mBEEF predicts that the (100) surface of NpPd2Ge2 [I4/mmm, no. 139] (film thickness 8.2 Å) (remark: doubtful: it includes the strain energy of another functional's geometry) has a surface energy σ of 1.27 J/m².
DFT-LDA gives the (100) surface of TiNb7 [I4/mmm, no. 139] (film thickness 11.5 Å) (remark: doubtful: it includes the strain energy of another functional's geometry) a surface energy σ of 2.31 J/m².
DFT (PBEsol) predicts that the (001) surface of NbCuTe2 [P21/m, no. 11] (film thickness 20.6 Å) has a surface energy σ of 0.61 J/m².
hybrid DFT (HSE06) predicts that the (110) surface of YMnAu4 [P4/mmm] (5.0 Å film) (remark: doubtful: it includes the strain energy of another functional's geometry) has a surface energy σ of 0.84 J/m².
DFT (PBEsol) gives the (111) surface of Hf2Ru6C [Fm-3m, no. 225] (film thickness 9.1 Å) a surface energy σ of 2.83 J/m².
BEEF-vdW gives the (110) surface of Cu3AsTe4 [Pmn21] (10.9 Å film) (remark: doubtful: it includes the strain energy of another functional's geometry) a surface energy σ of 0.27 J/m².
optPBE-vdW gives the (100) surface of YNbSi [I4/mmm, no. 139] (film thickness 7.9 Å) (remark: doubtful: it includes the strain energy of another functional's geometry) a surface energy σ of 1.85 J/m².
DFT (PBEsol) predicts that the (100) surface of HfTa2N [P4/nmm, no. 129] (film thickness 6.5 Å) has a surface energy σ of 2.81 J/m².